Computed values

Compound & Symmetry & Method & Result \\
\hline
K3Sn5Cl3F10 & Cmcm & r²SCAN+rVV10 shifted to the HSE06 gap & long-wavelength limit of the optical refractive index n∞ 1.85; optical permittivity ε_opt 3.41; n(589 nm) 1.91; long-wavelength birefringence 0.135; birefringence at a wavelength of 589 nm 0.164; Abbe number Vd 20 \\
Sc5Mg2Pd2Ga & P4/mbm, No. 127 & r²SCAN & imaginary dielectric function ε2 (interband only) at 3 eV 8.9; imaginary dielectric function ε2 (interband only) at 5 eV 10 \\